DFT results

Crystal; Space group; Method; E_f [eV/atom]
SnTlS2; P-3m1; DFT-PBEsol; -0.40